We ran ωB97X-D3(BJ) on the gas-phase oxidative addition RuH2(PF3)3 + SiH2Cl2 → RuH3(SiHCl2)(PF3)3 and found that its molar reaction entropy ΔrS at T = 298 K and p = 1 bar is -189.9 J/(mol K) and its ΔZPVE from reactants to products is 5.2 kJ/mol.
When the gas-phase reaction CoCp(CO)2 + SiCl(OSiH3)3 → CoCl(CO)2 + Si(OSiH3)3(cyclo[CHCHCHCHCH]) (second reactant: a molecular model of a chloride; surface modeled: silica) is calculated with ωB97X-D3(BJ), the molar reaction entropy ΔrS at T = 298 K and p = 1 bar is 20.4 J/(mol K).
When the gas-phase protolysis Ni(CH2CHCH2)Cp + (CH3)2NNH2 → Ni(CH3N(CH3)NH)Cp + CH3CHCH2 is calculated with ωB97X-D3(BJ), the molar reaction entropy ΔrS at T = 298 K and p = 1 bar is 10.3 J/(mol K) and the ΔZPVE from reactants to products is -2.7 kJ/mol.
We ran PBE0-D3(BJ) on the gas-phase reaction LaCp2(iPr) → LaCp2 + iPr (remark: not checked against measurements) and found that its ΔS of reaction at T = 298 K and p = 1 bar is 217 J/(mol K).
When the gas-phase Cl/N(CH3)2 exchange between InCl3 and Al(N(CH3)2)3 yielding In(N(CH3)2)Cl2 and Al(N(CH3)2)2Cl is calculated with ωB97X-D3(BJ), the molar reaction entropy ΔrS at T = 298 K and p = 1 bar is 25.8 J/(mol K) and the ΔZPVE from reactants to products is 0.2 kJ/mol.
We ran ωB97X-D3(BJ) on the gas-phase protolysis Hf(N(CH3)2)3Cp + HCOOH → Hf(N(CH3)2)3(HCOO) + CpH and found that its molar reaction entropy ΔrS at T = 298 K and p = 1 bar is 7.0 J/(mol K) and its ΔZPVE from reactants to products is -3.0 kJ/mol.
We ran ωB97X-D3(BJ) on the vapor-phase protolysis SiH2(N(CH3)2)(OCH3) + CH3OH → SiH(N(CH3)2)(OCH3)2 + H2 and found that its molar reaction entropy ΔrS at T = 298 K and p = 1 bar is -46.9 J/(mol K) and its ΔZPVE from reactants to products is -17.4 kJ/mol.
When the gas-phase ligand exchange RuOF4 + CH3CH(CH3)OH → RuO(CH3CH(CH3)O)F3 + HF is calculated with ωB97X-D3(BJ), the molar reaction entropy ΔrS at T = 298 K and p = 1 bar is -29.3 J/(mol K) and the ΔZPVE from reactants to products is -5.7 kJ/mol.
We ran ωB97X-D3(BJ) on the gas-phase protolysis NbCp(CO)4 + HCOOH → Nb(HCOO)(CO)4 + CpH and found that its molar reaction entropy ΔrS at T = 298 K and p = 1 bar is 4.8 J/(mol K) and its ΔZPVE from reactants to products is -4.7 kJ/mol.
We ran ωB97X-D3(BJ) on NiCl2 + SiHCl3 → NiH(SiCl3)Cl2 (gas phase, oxidative addition) (remark: a species has a lower, rearranged form; a species has a lower isomer; a species is a high-lying quintet, not what would really form) and found that its molar reaction entropy ΔrS at T = 298 K and p = 1 bar is -105.2 J/(mol K) and its ΔZPVE from reactants to products is -13.0 kJ/mol.
When the gas-phase reaction Y(Me-amd)3 + H2O → Y(OH)(Me-amd)2 + HMe-amd (Me-amd: N,N'-dimethylacetamidinato) is calculated with PBE0-D3(BJ) (remark: not checked against measurements), the ΔS of reaction at T = 298 K and p = 1 bar is 40 J/(mol K).